Computed values

1. Bi1 Na2 Te4 Y1 [P2/m, monoclinic]: DFT-HSE06 (remark: doubtful) average electron effective mass 0.20 m_e
2. Ca2MnBr6 [R-3]: r²SCAN+rVV10 (remark: doubtful) average electron effective mass 2.37 m_e